Simulation summary

When N on O's site in HfZrO4 (Pc) (on the O site with 2 Hf + 2 Zr neighbours at a mean 2.19 Å, net spin 0 μB at charge +7 and 1 μB at charge +6, in a metastable form at charge +6) is calculated with HSE06 (remark: it has rearranged away from the named sites; one charge is never the lowest (negative U); an unsure charge correction; a lower structure may be missing; such energies were too low in their lab check), the vertical photoionisation energy for electron release from charge state +6 is 3.02 eV.
We ran r2SCAN+rVV10 on the band of the rock of CH3 bonded to Si (the 3rd highest in wavenumber of 3 such; one mode per cell) at the reacting site before the step SiMe3* → SiMe2* + Me* (earlier: SiMe3(NMe2) dissociates at its bond to NMe2) on Ir(111) with no preadsorbed species (1.0 nm² per periodic cell) (remark: not checked against measurements) and found that its absolute IR intensity A per cell (E-field perpendicular to the surface) is 0.0 km/mol.